First-principles data

At the PBEsol level, Be2Sn2P3Bi (C2) shows an enthalpy of formation of -0.08 eV atom⁻¹.

According to r2SCAN, actinium thallium selenide (AcTlSe2) (R-3m) has an enthalpy of formation of -1.66 eV atom⁻¹.

According to MACE-MPA-0 (machine-learned potential), Cd3SbClI2 (Pm) has an enthalpy of formation of -0.60 eV atom⁻¹.

At the LDA level, lutetium osmium hydride (LuOsH6) (R-3m) shows an enthalpy of formation of -0.27 eV atom⁻¹.

At the r2SCAN level, calcium copper bismuth arsenide (Ca2Cu2BiAs) (P-6m2) shows an enthalpy of formation of -0.71 eV atom⁻¹.

At the MACE-MPA-0 (machine-learned potential) level, Sc2RhZn intermetallic (P4/mmm) shows an enthalpy of formation of -0.70 eV atom⁻¹.

At the MS1 level, Si2CSn (Fmm2) shows an enthalpy of formation of 0.45 eV atom⁻¹.

According to HSE06, TiAl3-type TaNi3 has an enthalpy of formation of -0.31 eV atom⁻¹.

At the r2SCAN+rVV10 level, Mg2RuGa3 intermetallic (R-3m) shows an enthalpy of formation of -0.33 eV atom⁻¹.

According to HSE06, In2Ga3As4P (I-4m2) (remark: doubtful: it includes the strain energy of another functional's geometry) has an enthalpy of formation of -0.40 eV atom⁻¹.

At the PBEsol level, Mg2GeSiP4 (I-4) shows an enthalpy of formation of -0.36 eV atom⁻¹.

According to PBEsol, VAu4 intermetallic (I4/m) (remark: not the ground state) has an enthalpy of formation of -0.01 eV atom⁻¹.